Au3Sn2 (space group Fdd2, No. 43) / r2SCAN / Au 5d PDOS at EF (states/eV/Au atom): 0.065 / Sn 5s PDOS at EF (states/eV/Sn atom): 0.065 / Sn 5p PDOS at EF (states/eV/Sn atom): 0.32
NaLiSn2S4 (space group Fmm2, No. 42) / r2SCAN / ρ × λ (worst axis): 111 ×10⁻¹⁶ Ω m²